DFT results

1. CsCl-type RuAl, +3% isotropic strain within the (001) plane: DFT-r2SCAN electronic DOS in a window of about ±0.2 eV centered on the Fermi energy 0.752 states/eV per atom, ⟨vF⟩ 5.753 10⁵ m/s, E(ε) − E(0) 25.55 meV/atom, half-trace of the in-plane stress tensor (compression negative) 10.16 GPa
2. LaGdCuO4 (space group I4mm), -0.75% isotropic strain within the (001) plane: DFT-PBE highest spin magnetic moment among all atomic sites 6.766 μB, E(ε) − E(0) 1.881 meV/atom, half-trace of the in-plane stress tensor (compression negative) -2.662 GPa